undercoordinated As with two Ga neighbours and one As neighbour near the Al2O3/GaAs(001) interface with an As-terminated GaAs, 1.6 Å into the GaAs from interface 2, the lower As-terminated (001) face of GaAs against Al2O3, total charge 0, reaction: As-H + H′2 → As-H′ + HH′ | DFT (r2SCAN) (remark: one path at one site in one model; an end point may not be fully relaxed; the path dips below its end; not checked against measurements) | final-state energy minus the summed energies of the separate neutral passivated site and gas-phase H2 molecule 0.24 eV
a Ge dangling bond (backed by two Ge and one O) near the interface of HfO2 on Ge(001), 0.4 Å into the Ge from interface 2, the lower (001) face of Ge against HfO2, total charge 0, reaction: Ge-H + H′2 → Ge-H′ + HH′ | DFT (r2SCAN) (remark: one path at one site in one model; an end point may not be fully relaxed; not checked against measurements) | final-state energy minus the summed energies of the separate neutral passivated site and gas-phase H2 molecule 0.55 eV